DFT results

Compound & Space group & Case & Theory & Remark & Result \\
\hline
4H-SiC & P63mc & Mg on Si's site next to interstitial H, in its lowest form at each charge & r2SCAN & not checked against measurements & ΔV$_{rel}$ (q = -1, E$_{F}$ = E$_{V}$) 10.2 Å3; charge-state -1 relaxation volume, Fermi level pinned to the conduction band edge 9.8 Å3; dΔE_f/dε for (001) in-plane biaxial strain (positive in tension), q = -1, ε$_{F}$ = 0 at the VBM -259 meV/%; strain sensitivity of the defect formation energy under [100] uniaxial tensile stress, signed minimum over orientations (q = -1, Fermi level at VBM) -113 meV/%; max. dE_f/dε over orientations (uniaxial stress ∥ [100], tensile ε > 0, q = -1, E$_{F}$ = E$_{VBM}$) -99 meV/% \\
HfO$_{2}$ & Pca2$_{1}$, #29 & La$_{Hf}$-H$_{i}$, minimum-energy configuration at every charge state & r2SCAN & not checked against measurements & ΔV$_{rel}$ (q = -2, E$_{F}$ = E$_{V}$) 16.6 Å3; charge-state -2 relaxation volume, Fermi level pinned to the conduction band edge 13.0 Å3; dΔE_f/dε for (001) in-plane biaxial strain (positive in tension), q = -2, ε$_{F}$ = 0 at the VBM -225 meV/%; formation energy strain slope, uniaxial tension ∥ [100], q = -2, E$_{F}$ − E$_{VBM}$ = 0 -42 meV/% \\
MgO & - & F$_{O}$-Ga$_{Mg}$, minimum-energy configuration at every charge state & HSE06 & the pair may not be bound; not checked against measurements & ΔV$_{rel}$ (q = +2, E$_{F}$ = E$_{V}$) 3.8 Å3; charge-state +2 relaxation volume, Fermi level pinned to the conduction band edge 24.5 Å3; minimum dE_f/dε over defect orientations for biaxial tensile strain in the (001) plane, q = +2, E$_{F}$ at the VBM -68 meV/%; biaxial strain coefficient of the defect formation energy ((001) plane, tensile positive), highest value over all orientations, charge state +2, Fermi energy at the valence-band edge -28 meV/%; strain sensitivity of the defect formation energy under [110] uniaxial tensile stress, signed minimum over orientations (q = +2, Fermi level at VBM) -32 meV/%; max. dE_f/dε over orientations (uniaxial stress ∥ [110], tensile ε > 0, q = +2, E$_{F}$ = E$_{VBM}$) -13 meV/% \\
GaAs & - & Ga$_{As}$-Zn$_{Ga}$, minimum-energy configuration at every charge state & r2SCAN & - & ΔV$_{rel}$ (q = -1, E$_{F}$ = E$_{V}$) 5.6 Å3; charge-state -1 relaxation volume, Fermi level pinned to the conduction band edge -12.1 Å3; dΔE_f/dε for (001) in-plane biaxial strain (positive in tension), q = -1, ε$_{F}$ = 0 at the VBM -29 meV/%; strain sensitivity of the defect formation energy under [110] uniaxial tensile stress, signed minimum over orientations (q = -1, Fermi level at VBM) -47 meV/%; max. dE_f/dε over orientations (uniaxial stress ∥ [110], tensile ε > 0, q = -1, E$_{F}$ = E$_{VBM}$) 19 meV/% \\
TaSi2 & P6222 & B migration by the interstitial mechanism, at the highest saddle for diffusion within the (001) plane, B next to 2 Si and 1 Ta, host Si displaced off the lattice sites & r2SCAN & rough, from a coarse k-mesh & relaxation volume ΔV$_{rel}$ 9.1 Å3 \\
wurtzite ZnO & P63mc & N on O's site next to S on O's site, in its lowest form at each charge & r2SCAN & not checked against measurements & relaxation volume in charge state 0 12.1 Å3; rate of change of formation energy with (001) in-plane biaxial tensile strain at charge 0 -127 meV/%; dE_f/dε for uniaxial stress ∥ [100] (ε > 0 in tension, q = 0, min. over orientations) -42 meV/%; dE_f/dε for uniaxial stress ∥ [100] (ε > 0 in tension, q = 0, max. over orientations) -29 meV/% \\
rutile SnO$_{2}$ & - & Hg$_{Sn}$ center, minimum-energy configuration at every charge state & r2SCAN & not checked against measurements & relaxation volume in charge state 0 4.9 Å3 \\
rhombohedral LaAlO$_{3}$ & R$\bar{3}$c, #167 & N$_{O}$-H$_{i}$, minimum-energy configuration at every charge state & r2SCAN & rough, as the host's stress is far from linear; not checked against measurements & relaxation volume in charge state 0 5.2 Å3; rate of change of formation energy with (001) in-plane biaxial tensile strain at charge 0 -98 meV/%; dE_f/dε for uniaxial stress ∥ [100] (ε > 0 in tension, q = 0, min. over orientations) -67 meV/%; dE_f/dε for uniaxial stress ∥ [100] (ε > 0 in tension, q = 0, max. over orientations) 38 meV/% \\
HfSiO$_{4}$ & I4$_{1}$/amd, #141 & Sb$_{i}$ center, minimum-energy geometry along the jump path & r2SCAN & a rival form or path lies close; not checked against measurements & ΔV$_{rel}$ (q = +3, E$_{F}$ = E$_{V}$) 24.5 Å3; charge-state +3 relaxation volume, Fermi level pinned to the conduction band edge 36.4 Å3 \\
AlN & - & S$_{N}$-S$_{N}$, minimum-energy configuration at every charge state & HSE06 & the pair may not be bound; not checked against measurements & ΔV$_{rel}$ (q = +1, E$_{F}$ = E$_{V}$) 26.6 Å3; charge-state +1 relaxation volume, Fermi level pinned to the conduction band edge 33.6 Å3; dΔE_f/dε for (001) in-plane biaxial strain (positive in tension), q = +1, ε$_{F}$ = 0 at the VBM -381 meV/%; strain sensitivity of the defect formation energy under [100] uniaxial tensile stress, signed minimum over orientations (q = +1, Fermi level at VBM) -136 meV/%; max. dE_f/dε over orientations (uniaxial stress ∥ [100], tensile ε > 0, q = +1, E$_{F}$ = E$_{VBM}$) -133 meV/% \\
HfZrO$_{4}$ & Pc, #7 & La$_{Zr}$-Ti$_{Hf}$, chemically ordered alloy, most stable configuration at every charge state & HSE06 & the pair may not be bound; not checked against measurements & ΔV$_{rel}$ (q = -3, E$_{F}$ = E$_{V}$) 17.2 Å3; charge-state -3 relaxation volume, Fermi level pinned to the conduction band edge 12.0 Å3 \\
GaN & - & Zn$_{Ga}$-Zn$_{Ga}$, minimum-energy configuration at every charge state & DD-r2SCAN & the pair may not be bound; not checked against measurements & ΔV$_{rel}$ (q = -2, E$_{F}$ = E$_{V}$) 4.5 Å3; charge-state -2 relaxation volume, Fermi level pinned to the conduction band edge -7.5 Å3; dΔE_f/dε for (001) in-plane biaxial strain (positive in tension), q = -2, ε$_{F}$ = 0 at the VBM -38 meV/%; strain sensitivity of the defect formation energy under [100] uniaxial tensile stress, signed minimum over orientations (q = -2, Fermi level at VBM) -13 meV/%; max. dE_f/dε over orientations (uniaxial stress ∥ [100], tensile ε > 0, q = -2, E$_{F}$ = E$_{VBM}$) -11 meV/% \\